1. crystalline Mo3TiN4 gate on amorphous Al2O3: r2SCAN with HSE06 band edges (remark: a learned potential made the glass; doubtful) p-SBH 4.483 eV
2. FeAl3Si2(001)/PbZrO3(001) interface: r2SCAN+rVV10 with HSE06 band edges (remark: this method failed a lab check: a barrier's change between two metals on one substrate) n-SBH 0.01 eV, p-SBH 3.52 eV
3. GaN covered by amorphous Sc0.6Ta0.4O1.9: r2SCAN with hybrid band edges (remark: a learned potential made the glass) valence band offset (barrier for holes) 1.05 eV
4. GaN covered by amorphous Zr0.7Al0.3O1.85: dielectric-dependent PBE0 (remark: a learned potential made the glass) theoretical band gap of the dielectric 6.030 eV
5. 4H-SiC covered by amorphous Hf0.9Dy0.1O1.95: r2SCAN with hybrid band edges (remark: a learned potential made the glass; this method failed a lab check: barrier for electrons; 4f levels left out) conduction band offset (Hf0.9Dy0.1O1.95 relative to 4H-SiC) 0.752 eV
6. junction between β-Al0.5In0.25Ga1.25O3 and β-Al1.25In0.25Ga0.5O3, coherently strained to (010)-oriented β-Ga2O3: a dielectric-dependent hybrid + SOC electron barrier from β-Al0.5In0.25Ga1.25O3 into β-Al1.25In0.25Ga0.5O3 0.524 eV, theoretical band gap of β-Al0.5In0.25Ga1.25O3 5.172 eV, theoretical band gap of β-Al1.25In0.25Ga0.5O3 5.919 eV
7. CuInSe2(101) on a CuGaSe2(101) substrate, coincidence cell 2: r2SCAN+rVV10 (remark: not checked against measurements) hole barrier from CuInSe2 into CuGaSe2 0.02 eV, electron barrier from CuGaSe2 into CuInSe2 -0.54 eV
8. YSi(111) on a BaTe2(100) substrate: r2SCAN+rVV10 (remark: this method failed a lab check: work of separation) work of interfacial separation 1.30 J/m2
9. junction between KTaO3 and Sr0.5Ca0.5SnO3, coherently strained to (001)-oriented Sr0.5Ca0.5SnO3: a dielectric-dependent hybrid + SOC (remark: this method failed a lab check: barrier for electrons) electron barrier from KTaO3 into Sr0.5Ca0.5SnO3 0.360 eV
10. WSi2–Si(100) interface, with interfacial Pd: r2SCAN with HSE06 band edges (remark: this method failed its lab check) n-SBH 0.55 eV, p-SBH 0.57 eV
11. I4/m Zr5Te4(110) on Pnma Sr2Si(001): r2SCAN+rVV10 with HSE06 band edges (remark: this method failed a lab check: a barrier's change between two metals on one substrate) n-SBH 0.58 eV, p-SBH 0.21 eV
12. Ti5Si4(001) on a SrPo(100) substrate: r2SCAN+rVV10 (remark: this method failed a lab check: work of separation) work of interfacial separation 1.24 J/m2
13. Ta2B–3C-SiC(100) interface: r2SCAN meta-GGA interfacial energy per unit area (γ_int) 2.36 J/m2
14. Ca(001) on HfSi(210) (FeB structure): r2SCAN+rVV10 (remark: this method failed its lab check) work of separation (WoS) 1.62 J/m2, work of adhesion (capped at twice the metal surface energy) 1.10 J/m2, contact angle θ 0 degrees
15. PrPt2(110)/YF3(010) interface: r2SCAN+rVV10 with HSE06 band edges (remark: this method failed a lab check: a barrier's change between two metals on one substrate; 4f levels left out) n-SBH 3.43 eV, p-SBH 6.89 eV
16. Cu(001) coating on ZrN(001): r2SCAN+rVV10 work of separation (WoS) 2.37 J/m2, work of adhesion (capped at twice the metal surface energy) 2.37 J/m2, contact angle θ 80 degrees, separation between the metal and substrate slabs 2.34 angstrom